* orthorhombic ordered Ta0.5Nb0.5MoS4 (Pmm2), point defect S_i^{0}, 24 atoms/cell: rVV10 maximum atomic displacement in the host lattice 1.779 angstrom